DFT results

- PtPd2Cs2Se4 (space group Fmmm), biaxial ε∥ = +1.5%, (010) plane: r2SCAN+D3(BJ) energy relative to the unstrained cell 1.455 meV/atom, mean in-plane stress, positive in tension 0.521 GPa
- Al4N3P (space group Cm), +2.25% [010]/[100] shear strain: GAM energy relative to the unstrained cell 1.815 meV/atom, shear stress 2.022 GPa
- VIrCo (space group P63/mmc), -1.5% biaxial strain in the (0001) plane: MACE-MPA-0 (machine-learned potential) energy relative to the unstrained cell 9.911 meV/atom, mean in-plane stress, positive in tension -8.699 GPa
- AlP (space group P4_2/mnm), biaxial ε∥ = +3%, (100) plane: PET-OMat-S+D3(BJ) (machine-learned potential) energy relative to the unstrained cell 11.29 meV/atom, mean in-plane stress, positive in tension 3.935 GPa
- Al2GeTe (space group I-42d), +2.25% shear strain between [100] and [001]: DFT (LDA) energy relative to the unstrained cell 1.564 meV/atom, shear stress 0.856 GPa
- moissanite-6H (SiC), biaxial ε∥ = +1%, (11-20) plane: DFT-PBEsol energy relative to the unstrained cell 3.491 meV/atom, mean in-plane stress, positive in tension 5.342 GPa
- MoZnN2 (space group P6_3/mmc), +1% (0001) biaxial strain, out-of-plane dimension fixed: AM05 energy relative to the unstrained cell 4.103 meV/atom, mean in-plane stress, positive in tension 6.980 GPa
- Ni4Pt (space group I4/m), under uniaxial strain of -4.5% in the [110] direction: MEAM (force field) energy relative to the unstrained cell 14.88 meV/atom, uniaxial stress, positive in tension -8.055 GPa